Formula & Case & Method & Remark & Log10 of the uptake rate on Ru(0001) over that on SiOCH (250 °C) & Log10 of the uptake rate on Ru(0001) over that on SiOCH (350 °C) \\
\hline
bare Ru(0001) versus methylated amorphous SiO2 (a model of SiOCH), with 2.8 Si-CH3 and 1.4 OH per nm² & initial uptake of (2,4-dimethylpentadienyl)(ethylcyclopentadienyl)ruthenium after the inhibitor acetic acid (100 Pa; a layer with a one-molecule gap in each cell wherever it stays, which leaves SiOCH with none), precursor at 10 Pa & transition-state theory on r2SCAN+rVV10 (no better than guessing on published processes) & this method missed its lab check on sticking probabilities; first steps on ideal surfaces, not a film's selectivity; one patch of a glass that a learned potential made; the slab may have a lower form; this approach missed its lab check on selectivity; uptake on Ru(0001) is rough; uptake on SiOCH may be too low & -3.3 & -3.3 \\